DFT results

| compound | case | functional | remark | P_ionic from formal oxidation states [μC/cm²] |
|---|---|---|---|---|
| rutile TiO2 with 2 Sc for Ti and 1 O vacancy in 8 formula units | lowest arrangement found, (110) film clamped to the lattice of IrO2, space group Imm2, the ideal rutile cell's axes a ≤ b | DFT-LDA | not checked against measurements; for one orientation of the dopants; the film keeps a shear from its dopants' order; undoped rutile TiO2 comes out much too soft; includes local shifts around the defects | 10.1 |